Simulation summary

With r2SCAN, we obtain for CaBi2B4O10 (space group P-1) an electron effective mass m* of 3.80 m0.
Calculations on Na₂B₂S₅ (space group Pnma) with r2SCAN yield an electron effective mass m* of 2.00 m0.
Calculations on Cd₂FeSbO₆ (space group R3) with r2SCAN+U yield an electron effective mass m* of 0.29 m0.
With r2SCAN+U, we obtain for calcium nickel fluoride (CaNiF₅) (space group C2/c) an electron effective mass m* of 5.20 m0.
With r2SCAN+U, we obtain for ZnVO(SeO₃)₂ (space group P2₁/c) an electron effective mass m* of 2.80 m0.
With r2SCAN+U+rVV10, we obtain for Mn(CO₃)₂ (manganese(IV) carbonate) (space group R3̄) an electron effective mass m* of 11.00 m0.
With r2SCAN+rVV10, we obtain for LaZnAsSe (space group R3̄m) an electron effective mass m* of 0.16 m0.
Calculations on Sr₃O(CO₄) (space group I4/mcm) with r2SCAN yield an electron effective mass m* of 2.30 m0.
With r2SCAN+U, we obtain for Sr₃LaMn₂Ti₂O₁₂ (space group P1) an electron effective mass m* of 3.50 m0.
Calculations on C₁₂H₆N₂O₂S₂ (space group P2₁/c) with r2SCAN+rVV10 yield an electron effective mass m* of 2.90 m0.
Calculations on C4H14MoN2S4 (space group P-1) with r2SCAN+rVV10 yield an electron effective mass m* of 6.50 m0.
Calculations on Sr₂SiTe₂Se₂ (space group P2₁/m) with r2SCAN+rVV10 yield an electron effective mass m* of 0.44 m0.
With r2SCAN, we obtain for rubidium potassium technetium oxide (RbK₂TcO₄) (space group I4̄2m) an electron effective mass m* of 2.10 m0.
Calculations on EuB₁₂H₁₂ (space group P31c) with r2SCAN yield an electron effective mass m* of 4.60 m0.
With r2SCAN, we obtain for horváthite-(Y) (NaY(CO₃)F₂) an electron effective mass m* of 2.60 m0.
Calculations on cesium thallium manganese chloride (Cs₂Tl₂MnCl₆) (space group C2/m) with r2SCAN+U+rVV10 yield an electron effective mass m* of 0.86 m0.
Calculations on RaPdPoO₆ (space group P312) with r2SCAN yield an electron effective mass m* of 1.20 m0.
Calculations on silver vanadium oxide (AgV₃O₈) (space group C2/m) with r2SCAN yield an electron effective mass m* of 1.40 m0.
Calculations on thallium lead plutonium sulfide (Tl₂PbPuS₄) (space group P2/m) with r2SCAN+rVV10 yield an electron effective mass m* of 16.00 m0.
Calculations on rubidium sodium bismuth chloride (Rb₂NaBiCl₆) (space group P2₁/c) with r2SCAN+rVV10 yield an electron effective mass m* of 0.99 m0.
With r2SCAN+rVV10, we obtain for CsPdPS₄ (space group I4/mcm) an electron effective mass m* of 0.84 m0.
Calculations on sodium manganese indium bromide (Na₃MnIn₃Br₈) (space group R3̄m) with r2SCAN+U+rVV10 yield an electron effective mass m* of 0.62 m0.
With r2SCAN+U, we obtain for thallium nickel cobalt oxide (TlNiCo₃O₈) (space group C2/m) an electron effective mass m* of 0.97 m0.
With r2SCAN, we obtain for AlAsTe (space group P2₁3) an electron effective mass m* of 0.30 m0.
Calculations on BiAsO₄ (bismuth(III) arsenate) (space group Pmn2₁) with r2SCAN yield an electron effective mass m* of 0.89 m0.
Calculations on CsTl₂PBr₆ (space group R3m) with r2SCAN+rVV10 yield an electron effective mass m* of 0.61 m0.
Calculations on potassium zinc oxide (K₄ZnO₃) (space group P1̄) with r2SCAN yield an electron effective mass m* of 0.45 m0.
With r2SCAN+rVV10, we obtain for C₁₂H₆F₂N₂O₄Zn (space group Fdd2) an electron effective mass m* of 10.00 m0.
With r2SCAN, we obtain for lithium scandium zirconium sulfide (LiScZrS₄) (space group Imma) an electron effective mass m* of 0.53 m0.
Calculations on magnesium cobalt oxide (Mg₃Co₂O₇) (space group Cmc2₁) with r2SCAN+U yield an electron effective mass m* of 1.30 m0.
Calculations on Rb₂B₂Se₇ (space group C2/c) with r2SCAN+rVV10 yield an electron effective mass m* of 0.76 m0.
With r2SCAN+rVV10, we obtain for NpOI (space group P4/nmm) an electron effective mass m* of 9.00 m0.